DFT results

According to DD-PBE0 on HSE06 geometries, a C atom occupying an O lattice site in bixbyite In$_2$O$_3$ in Ia-3 (charge +3, spin 1/2, about C1 symmetry, nucleus: In with 5 O at 2.04 to 2.33 Å, 3.8 Å from the atom with the most spin) (remark: this charge is never the stable one) has a quadrupolar coupling constant C$_Q$ of ¹¹⁵In of 378 MHz and a spin-up minus spin-down electron count in the atom's Voronoi cell of 0.035 electrons.